PBEsol on HSE06 geometries run on 4H-SiC in P63mc, beryllium substituting for silicon adjacent to chlorine substituting for carbon, 4H polytype, charge 0, spin 1/2, on the hexagonal site of C and the quasi-cubic site of Si, about C1 symmetry, nucleus: C with 4 Si at 1.86 to 1.90 Å, 4.38 Å from the atom with the most spin finished: isotropic ¹³C hyperfine coupling constant = 29.7 MHz, ¹³C anisotropic hyperfine parameter b (A∥ = a + 2b) = 0.84 MHz, spin density integrated over the atom's Voronoi cell = 0.013 electrons